DFT results

Calculations on monoclinic BaSb<sub>2</sub> (P2<sub>1</sub>/m) with DFT-PBEsol yield a distance from antimony to the closest atom in its first coordination shell of 2.903 Å and a longest Sb bond length in the first coordination shell of 2.940 Å.

With DFT-PBEsol, we obtain for monoclinic Ag<sub>3</sub>In<sub>4</sub>Sb (Pm) a distance from antimony to the closest atom in its first coordination shell of 2.803 Å and a longest Sb bond length in the first coordination shell of 3.003 Å.